Calculated properties

## rocksalt AgCl
HSE06 results
calculated band gap: 2.40 eV
measured: band gap = 3.33 eV